trigonal PbAs₂O₆ (space group P3̄1m, no. 162), Cl substituting for O (Cl(O)), at the chemical potential limit most favorable to the defect | r2SCAN with HSE06 band edges (remark: further charges may be stable) | ΔHf (EF = E_VBM + Eg/2): 2.40 eV